Within DFT (LDA), Se1 Te7 V9 in No. 1 (remark: doubtful: it includes the strain energy of another functional's geometry) is found to have a formation energy referenced to the P1 phases of V$_9$Se$_8$ and V$_9$Te$_8$ of 5.629 meV per atom.

Se3 Te5 V9 in No. 1 was studied in BEEF-vdW (remark: doubtful: it includes the strain energy of another functional's geometry), where its formation energy referenced to the P1 phases of V$_9$Se$_8$ and V$_9$Te$_8$ equals 17.00 meV per atom.